Computed values

Compound; Symmetry; System; Functional; Volume [Å³ per atom]
Sn3As2; Pn-3m, no. 224; -; DFT (PBE); 32.2
MnFe2Ni9; P4/mmm, no. 123; biaxial ε∥ = +3%, (110) plane; SevenNet-l3i5 (machine-learned potential); 11.6